First-principles data

Ge3In4PbTe4 (Pm), biaxially strained by +1.5% in the (001) plane by r²SCAN+D3(BJ) -> longest distance from Ge to its first shell of neighbours 2.769 Å, strain normal to the (001) plane -1.014 %
Ge4La3Rh4 (Immm), biaxially strained by +1.5% in the (001) plane by r²SCAN -> longest distance from Ge to its first shell of neighbours 2.507 Å, strain normal to the (001) plane -1.419 %
Rh5Ge (C2/m), at 9 GPa by r²SCAN -> longest distance from Ge to its first shell of neighbours 2.679 Å, change in volume -3.182 %
TiPtGe2 (Pmc21), +3% uniaxial strain along [010] by GGA-PBEsol -> longest distance from Ge to its first shell of neighbours 2.842 Å, mean transverse strain -1.734 %
GeSSe3Sn (P2_1/m), biaxially strained by +3% in the (100) plane by HSE06+D3 -> longest distance from Ge to its first shell of neighbours 2.596 Å, strain normal to the (100) plane -2.445 %
Sr3GeO (Pnma), at 4 GPa by r²SCAN -> longest distance from Ge to its first shell of neighbours 3.500 Å, change in volume -6.737 %
Ge2Si3Ti5 (P2/m), at 3 GPa by r²SCAN -> longest distance from Ge to its first shell of neighbours 2.840 Å, change in volume -2.061 %
Sn3Ge7Si2 (Cm), -2% biaxial strain in the (010) plane by r²SCAN -> longest distance from Ge to its first shell of neighbours 2.622 Å, strain normal to the (010) plane 1.048 %